Computed values

(001) perovskite CaTiO3 surface (No. 62), 8.0-Å-thick slab / PBE (remark: doubtful: it includes the strain energy of another functional's geometry) / surface formation energy: 0.96 J m-2